Simulation summary

With DFT-HSE06, we obtain for Si incorporated on the Al sublattice (site 2 of 7) in MoAl₄ [P1, triclinic] (on 1 of 24 sublattice sites) a density of states within about 0.4 eV of the Fermi level of 0.187 states/eV per atom.